Simulation summary

Nb5Ni (Cmmm), at 5 GPa by DFT (r2SCAN) => electronic DOS in a window of about ±0.2 eV centered on the Fermi energy 0.914 states/eV per atom
RhIr2Fe (I-4m2, tetragonal), at 4 GPa by LDA (VWN) => electronic DOS in a window of about ±0.2 eV centered on the Fermi energy 1.158 states/eV per atom, ⟨v_F⟩ 3.519 10⁵ m/s, electron spin polarization in an energy window around E_F 0.02 %, highest spin magnetic moment among all atomic sites 2.364 Bohr magnetons
WSi3C4 (Amm2), -4.5% biaxial strain in the (001) plane, other dimensions held by DFT (r2SCAN) => electronic DOS in a window of about ±0.2 eV centered on the Fermi energy 0.205 states/eV per atom, elastic strain energy 78.21 meV per atom, half-trace of the in-plane stress tensor (compression negative) -27.57 GPa
CuHf2Ge (P4/mmm, tetragonal) by hybrid DFT (HSE06) => electronic DOS in a window of about ±0.2 eV centered on the Fermi energy 0.582 states/eV per atom, ⟨v_F⟩ 3.843 10⁵ m/s
PtIr (P4/nmm, tetragonal), on the lattice of FePt by LDA (VWN) => electronic DOS in a window of about ±0.2 eV centered on the Fermi energy 1.033 states/eV per atom, ⟨v_F⟩ 4.844 10⁵ m/s
BaCu2In (R-3m), on the lattice of BaPt2In by HSEsol+SOC => electronic DOS in a window of about ±0.2 eV centered on the Fermi energy 0.567 states/eV per atom, ⟨v_F⟩ 5.279 10⁵ m/s
CuSiAsSe (R3m, rhombohedral), on the lattice of CuSiAsS by HLE17 => electronic DOS in a window of about ±0.2 eV centered on the Fermi energy 0.023 states/eV per atom
GaNi2Ti3 (P4/mmm, tetragonal), on the lattice of Sc3Ni2Ga by DFT (PBEsol) => electronic DOS in a window of about ±0.2 eV centered on the Fermi energy 1.469 states/eV per atom, electron spin polarization in an energy window around E_F 7.65 %, highest spin magnetic moment among all atomic sites 0.248 Bohr magnetons, direction-averaged ω_p 3.360 eV, intraband plasma energy for polarisation parallel to the basal plane 3.550 eV, bare c-axis plasma frequency ω_p,c 2.946 eV
CoV6Se2 (P-62m, hexagonal), on the lattice of Ti6CoSe2 by DFT (PBEsol) => electronic DOS in a window of about ±0.2 eV centered on the Fermi energy 1.402 states/eV per atom, electron spin polarization in an energy window around E_F 12.73 %
Cu3Au-type CdPt3 by HISS+SOC => electronic DOS in a window of about ±0.2 eV centered on the Fermi energy 0.656 states/eV per atom
Sr2Si3Al (P-6m2), on the lattice of Sr2Ga3Al by DFT (PBEsol) (remark: doubtful) => electronic DOS in a window of about ±0.2 eV centered on the Fermi energy 0.493 states/eV per atom
Ir2Ti2Ca (I4/mmm, tetragonal) by DFT (PBEsol) => electronic DOS in a window of about ±0.2 eV centered on the Fermi energy 0.817 states/eV per atom, Hill shear modulus 36.09 GPa, isotropic Young's modulus in the Voigt–Reuss–Hill (VRH) scheme 99.61 GPa, C11 162.6 GPa, C12 128.2 GPa, C13 112.2 GPa
VCr3B2 (Fmm2), +1.6% uniaxial strain along [001], other dimensions held by DFT (LDA) => electronic DOS in a window of about ±0.2 eV centered on the Fermi energy 0.826 states/eV per atom, elastic strain energy 4.084 meV per atom, uniaxial stress (tension positive) 8.758 GPa
RhTa (Pnma, orthorhombic) by r²SCAN+SOC => electronic DOS in a window of about ±0.2 eV centered on the Fermi energy 0.448 states/eV per atom
L12 Rh3Ta, +2.4% uniaxial strain along [001], other dimensions held by TM => electronic DOS in a window of about ±0.2 eV centered on the Fermi energy 0.531 states/eV per atom, ⟨v_F⟩ 5.137 10⁵ m/s, elastic strain energy 11.06 meV per atom, uniaxial stress (tension positive) 10.29 GPa
ReMoTiS6 (Cm, monoclinic) by BEEF-vdW => electronic DOS in a window of about ±0.2 eV centered on the Fermi energy 0.205 states/eV per atom